Simulation summary

At the r²SCAN+U level, NiPtB2O6 [R-3, no. 148] shows a volume magnetization μ0M of 0.26 T.